Simulation summary

compound, symmetry, functional, remark, energy of mixing from CsCdBr3 and RbCdBr3 in the Pm-3m structure [meV/atom]
CsRbCd2Br6, Fm-3m, PET-OMat-S (machine-learned potential), doubtful: the cell and its end members may not have kept one structure, 0.272